Crystal	Symmetry	System	Method	Remark	Result
tetragonal Ba3Er2O5Cl2	I4/mmm, #139	neutral Ba vacancy defect (Vac_Ba) (12-fold site), 24-atom cell	PBEsol	-	average outward breathing displacement of the defect's nearest neighbours 0.062 Å; largest displacement of a host atom 0.094 Å
gamma-CuTi-type TiAg	-	Sn on the Ti site (Sn_Ti), 1 in 16	HSE06	-	density of states within about 0.4 eV of the Fermi energy 0.324 states/eV per atom
monoclinic NaAsS2	C2/c, #15	(001) slab, 8.2 Å film	HSE06	-	EA 3.6 eV
hexagonal Zr3Rh2PdAl3	P-62m, #189	-	HSE06	-	heat of formation -1.0 eV atom⁻¹
monoclinic RuCo2Ni2	C2/m, #12	-	SevenNet-l3i5 (machine-learned potential)	-	lowest ω_opt(Γ) (< 0 if imaginary) 113.0 cm-1
L10 AuCu	P4/mmm	-	WC	doubtful	mean Fermi velocity ⟨vF⟩ 9.746 10⁵ m/s
Ba8Au2P	C2/m	(100) surface, 13.2 Å film	r²SCAN+D3(BJ)-ATM	-	work function 2.4 eV
trigonal YAuSi	P31m, #157	neutral Si vacancy defect (Vac_Si) (next to 6 Au and 3 Y), 27-atom cell	PBEsol	-	density of states within about 0.4 eV of the Fermi energy 0.307 states/eV per atom